Simulation summary

VCrRh10 (space group Cm) was studied in SevenNet-0 (machine-learned potential), where its cell volume per atom equals 14.0 Å³/atom.
Within r²SCAN, the (101) Ge2Si surface (space group I41/amd, no. 141) (H-passivated thin film, t = 11.6 Å) is found to have a theoretical minimum direct band gap of 1.283 eV.
Within r²SCAN, a free-standing 2D crystal of SnSe5 (space group C2/m, no. 12) (1-layer-thick film) (remark: doubtful: it includes the strain energy of another functional's geometry) is found to have a heat of formation of -0.08 eV atom⁻¹.
Within r²SCAN, a neutral B-site vacancy (VB) (site 5 of 7) in B7P4AsSb2 (space group Cm, no. 8) (28-atom supercell) is found to have a theoretical occupied-unoccupied gap of 0.000 eV.
The (100) surface of Ba2MgF6 (space group I4/mmm) (8.0 Å film) was studied in HSE, where its mean nearest-neighbour (NN) spacing equals 2.204 Å, its slab thickness between the outermost nuclei equals 6.717 Å and its min. internuclear distance equals 1.906 Å.
Within GGA-PBEsol, the (100) Ni7GaAs2 surface (space group I4/mmm, no. 139) (film 3.6 angstroms in thickness) (remark: doubtful: the cells may differ in a second way, such as a distortion that only some of them made, so their differences needn't come from the stated change) is found to have a γ_surf of 1.79 J m⁻².
Within GGA-PBEsol, the (100) Rb2TiCl4Br2 surface (space group I4/mmm, no. 139) (film 10.7 angstroms in thickness) is found to have an ionization potential (IP) of 6.67 eV.
The (100) surface of ZrInTe (space group I4/mmm) (6.0 Å film) was studied in r²SCAN (remark: doubtful), where its electronic density of states near the Fermi level (within about 0.2 eV) equals 0.731 states/eV per atom.
Within HSE, a neutral In vacancy (site 8 of 8) in In8P3Sb5 (space group R3m) (48-atom cell, from the pure elements) (remark: doubtful: it includes the strain energy of another functional's geometry) is found to have a formation energy of 3.32 eV.
Within r²SCAN, a neutral Al-site vacancy (VAl) in BaMgZn2Al2 (space group P-3m1, no. 164) (24-atom supercell) is found to have an average outward displacement of the defect's nearest neighbors of 0.068 Å and a greatest distance moved by any host atom of 0.116 Å.
Within DFT-LDA, the (0001) Nb3W surface (space group R-3m, no. 166) (film 4.6 angstroms in thickness) is found to have a vacuum work function of 3.38 eV.
Au3Zn (space group R-3m, no. 166) was studied in r²SCAN, where its electronic density of states near the Fermi level (within about 0.4 eV) equals 0.261 states/eV per atom.
Mo substituting for Ti (site 2 of 3) in TiTaC2 (space group R-3m) (25% Mo) was studied in r²SCAN, where its electronic density of states near the Fermi level (within about 0.4 eV) equals 0.312 states/eV per atom.
Within GGA-PBEsol, Pt4Cu5 (space group I4/mmm, no. 139) is found to have a cell volume per atom of 13.1 Å³/atom.
A Zn atom occupying an In lattice site (ZnIn) in InCuFe2Se4 (space group I-42m, no. 121) (1 out of 4) was studied in HSE (remark: doubtful), where its total magnetic moment per cell equals 0.000 Bohr magnetons and its maximum site-projected spin moment equals 3.508 Bohr magnetons.
A neutral Zr-site vacancy (VZr) (site 2 of 2) in Pb3Zr2TiO9 (space group P3m1, no. 156) (30-atom supercell) was studied in r²SCAN, where its average outward displacement of the defect's nearest neighbors equals 0.161 Å and its greatest distance moved by any host atom equals 0.559 Å.
Mg11MnB4N12 (space group Cm) (close pair) was studied in MS-PBEl, where its total magnetic moment per cell equals 8 Bohr magnetons and its maximum site-projected spin moment equals 4.030 Bohr magnetons.
Within DFT-LDA, TiWGe4 (space group F222, no. 22) (remark: doubtful: it includes the strain energy of another functional's geometry) is found to have a heat of formation of -0.20 eV atom⁻¹.
The (001) surface of Nb8Fe (space group Fmmm) (20.5 Å film) was studied in GGA-PBEsol, where its vacuum work function equals 4.64 eV.
Br substituting for I (next to 3 Mg) in Mg2VI6 (space group P-1) (1 in 24) was studied in r2SCAN+D3(BJ), where its substitution energy E_sub equals -0.57 eV.
Within WC, TaMoN (space group P4/nmm, no. 129) is found to have an electronic density of states near the Fermi level (within about 0.4 eV) of 0.280 states/eV per atom.
Within GGA-PBEsol, SrCuGe (space group P63/mmc, no. 194) is found to have a heat of formation of -0.42 eV atom⁻¹.
Mn substituting for V (site 2 of 2) in Ta4V3C7 (space group R-3m) (16.7% Mn) was studied in r²SCAN, where its a-axis length equals 3.085 Å, its cell parameter along the c axis equals 52.03 Å, its mean dopant–neighbour distance over the 6 closest atoms equals 2.111 Å and its ΔV_atom/V_atom equals -0.098 %.
As measured, Ru (phase not stated) has a band gap of 0 eV (a metal, no gap). Within AM05, Ru (space group R-3m, no. 166) is found to have a theoretical energy gap of 0.00 eV.
Within MS-PBEl, a sheet of Na2ZrCl6 (space group R-3) (1 layer) is found to have an electron affinity χ of 4.06 eV.
A Cu atom occupying a Zn lattice site (CuZn) in Ba2IrZnN (space group P4/mmm, no. 123) (25% Cu substitution) was studied in AM05, where its electronic density of states near the Fermi level (within about 0.4 eV) equals 0.503 states/eV per atom.
Within SevenNet-0+D3(BJ) (machine-learned potential), Na5HCl4 (space group C2/m, no. 12) is found to have a heat of formation of -1.63 eV atom⁻¹.
Within r²SCAN, the (10-10) Y3PtAl3Si2 surface (space group P-62m, no. 189) (film 5.9 angstroms in thickness) is found to have a γ_surf of 1.28 J m⁻².
Within vdW-DF2, a neutral La-site vacancy (VLa) (14-fold site) in La3Rh2In3 (space group P-1, no. 2) (32-atom simulation cell, with respect to the elemental phases) (remark: doubtful: it includes the strain energy of another functional's geometry) is found to have a formation energy of 1.04 eV.
A neutral Cd-site vacancy (VCd) (next to 4 Te) in Mg3Cd3STe5 (space group P3m1, no. 156) (48-atom simulation cell, with respect to the elemental phases) was studied in GGA-PBEsol (remark: doubtful), where its formation energy equals 2.40 eV.
Within HSEsol, a neutral Ni vacancy in MoNi3 (space group P63/mmc) (24-atom cell) is found to have an electronic density of states near the Fermi level (within about 0.4 eV) of 0.644 states/eV per atom.
Ti8AlS9 (space group R3m) (far pair) was studied in r2SCAN+D3(BJ), where its electronic density of states near the Fermi level (within about 0.4 eV) equals 0.329 states/eV per atom.